1. Fm-3m TaC(100) on Cmcm TiSi2(010): r2SCAN+rVV10 separation work 2.59 J/m², shortest nearest-neighbor distance across the interface 1.94 Å, work function of TaC minus that of TiSi2 -0.196 eV